When beta-Bi2Mo2O9 is calculated with r2SCAN+rVV10 (remark: the highest of several in any direction), the LO phonon at Γ is 922 cm⁻¹.